{"compound": "bare (111) surface of cubic bixbyite In2O3", "system": "etch step F2(g) → F (on 1 In and 1 O) + F (on 2 In) (F2 breaking its F-F bond), computational cell spanning 1.78 nm² in the surface plane", "method": "rev-vdW-DF2//r²SCAN+rVV10", "remark": "not checked against measurements", "adsorption energy before reaction (negative if bound) [eV]": -0.50, "reaction energy (from the separated reactants to the product) [eV]": -2.66}
{"compound": "AbA CbC-stacked heterobilayer of Janus H-MoSTe (Te-Mo-S from bottom to top) on MoSe2", "system": "sites labeled bottom to top, uppercase for anions and lowercase for cations, strained to the same lattice parameter", "method": "HSE06-D3(BJ) on r²SCAN+rVV10 geometries", "remark": "not checked against measurements; sensitive to the layer spacing, which this method didn't relax", "energy relative to AbA BaB stacking [meV per unit cell]": 57.67}